AlZrSe3 (space group P21/c); DFT-r2SCAN; formation energy -1.26 eV per atom
MoOI3 (space group P42/mnm); r²SCAN+rVV10; formation energy -0.78 eV per atom
Li2CuO2 (lithium cuprate) (space group Immm), bands: r2scan; DFT-r2SCAN; width of the frontier d band 1.08 eV; strongest hopping in the frontier d bands 0.079 eV; dimensions in which the strong hoppings join the ions 3; spread of the frontier d orbitals' levels 0.00 eV
BaCuSn2 (space group Cmcm); DFT-PBE; magnetic moment 0.00 μB per atom
Y2ScIn3 (space group P4/mmm); DFT-PBE; density 6.20 g/cm³; cohesive energy 3.72 eV/atom; states at Fermi level 0.60 per eV per atom
Li2SeO4·H2O (space group P21); G₀W₀@r²SCAN; calculated excess of the least direct gap over the band gap by G0W0, before the exciton 0.06 eV
CsInO2 (space group P4/nmm), gap: HSE06; the Bethe-Salpeter equation (on r²SCAN's bands, from HSE06's gap); photon energy of the first bright exciton (counted from HSE06's gap) 2.00 eV
RbAuI2 (space group I-42m); DFT-r2SCAN; electronic permittivity by r2SCAN 4.05